Calculated properties

gas-phase silylation Sc(Me-amd)Cp2 + Si2H6 → Sc(SiH3)Cp2 + SiH3N(C(CH3)(NCH3))(CH3), Me-amd: N,N'-dimethylacetamidinate by ωB97X-D3(BJ) → reaction entropy at 298 K and 1 bar 17.3 J/(mol K), zero-point contribution to the reaction enthalpy 3.6 kJ/mol
gas-phase reaction GeCl₄ + (CH₃)₃CNH₂ → GeCl₃NHC(CH₃)₃ + HCl by ωB97X-D3(BJ) → reaction entropy at 298 K and 1 bar -13.7 J/(mol K), zero-point contribution to the reaction enthalpy -11.4 kJ/mol
the gas-phase ligand exchange MoO2(CH3)Cl + Al(CH3)3 → MoO2(CH3)2 + Al(CH3)2Cl by ωB97X-D3(BJ) → reaction entropy at 298 K and 1 bar 3.0 J/(mol K), zero-point contribution to the reaction enthalpy 0.3 kJ/mol
metathesis reaction AlH(CH₃)₂ + BBr₃ → AlH(CH₃)Br + BBr₂CH₃ in the gas phase by ωB97X-D3(BJ) → reaction entropy at 298 K and 1 bar 10.4 J/(mol K), zero-point contribution to the reaction enthalpy 5.9 kJ/mol
gas-phase reaction ScCl₃ + PH₃ → Sc(PH₂)Cl₂ + HCl by ωB97X-D3(BJ) → reaction entropy at 298 K and 1 bar 20.8 J/(mol K), zero-point contribution to the reaction enthalpy -7.2 kJ/mol
the gas-phase protolysis B(CH3)3 + PH3 → CH3B(CH3)PH2 + CH4 by ωB97X-D3(BJ) → reaction entropy at 298 K and 1 bar -1.9 J/(mol K), zero-point contribution to the reaction enthalpy 6.7 kJ/mol
gas-phase ligand exchange Nb(N(CH3)2)5 + AlH(CH3)2 → NbH(N(CH3)2)4 + Al(N(CH3)2)(CH3)2 by ωB97X-D3(BJ) → reaction entropy at 298 K and 1 bar 29.0 J/(mol K), zero-point contribution to the reaction enthalpy 3.8 kJ/mol
gas-phase abstraction Si(CH3)3(N(CH3)2) + Br → Si(CH2)(CH3)2(N(CH3)2) + HBr by ωB97X-D3(BJ) → reaction entropy at 298 K and 1 bar 31.2 J/(mol K), zero-point contribution to the reaction enthalpy -19.6 kJ/mol
gas-phase abstraction by OH from V(N(CH₃)₂)4, giving V(CH₃NCH₂)(N(CH₃)₂)3 + H₂O by ωB97X-D3(BJ) (remark: a ground state's spin is unsure) → reaction entropy at 298 K and 1 bar 34.3 J/(mol K), zero-point contribution to the reaction enthalpy -1.0 kJ/mol
the gas-phase abstraction CoCl2 + SiCl3 → CoCl + SiCl4 by ωB97X-D3(BJ) → reaction entropy at 298 K and 1 bar -30.2 J/(mol K), zero-point contribution to the reaction enthalpy 2.5 kJ/mol
gas-phase reaction Si(CH₃)(OH)₃ + H₂O → Si(OH)₄ + CH₄ by ωB97X-D3(BJ) → reaction entropy at 298 K and 1 bar -30.9 J/(mol K), zero-point contribution to the reaction enthalpy 3.9 kJ/mol
gas-phase abstraction from MoCl₄ by GeH₃ to form MoCl₃ and GeH₃Cl by ωB97X-D3(BJ) → reaction entropy at 298 K and 1 bar 6.9 J/(mol K), zero-point contribution to the reaction enthalpy 7.9 kJ/mol
metathesis reaction TiHI₃ + AlH₃ → TiH₂I₂ + AlH₂I in the gas phase by ωB97X-D3(BJ) → reaction entropy at 298 K and 1 bar 26.3 J/(mol K), zero-point contribution to the reaction enthalpy 0.5 kJ/mol
gas-phase protonolysis Sn(N(CH₃)₂)4 + HCl → Sn(N(CH₃)₂)3Cl + HN(CH₃)₂ by ωB97X-D3(BJ) → reaction entropy at 298 K and 1 bar 35.5 J/(mol K), zero-point contribution to the reaction enthalpy 14.9 kJ/mol
the gas-phase protolysis Ru(NH2)F4 + NH3 → Ru(NH2)2F3 + HF by ωB97X-D3(BJ) → reaction entropy at 298 K and 1 bar -12.7 J/(mol K), zero-point contribution to the reaction enthalpy -1.6 kJ/mol
gas-phase oxidative addition of HI to Co(CH₂CHCH₂)(CO)₂ to form CoH(CH₂CHCH₂)I(CO)₂ by ωB97X-D3(BJ) (remark: a species has a lower, rearranged form; the path may end in a higher isomer of the product) → reaction entropy at 298 K and 1 bar -158.5 J/(mol K), zero-point contribution to the reaction enthalpy 14.2 kJ/mol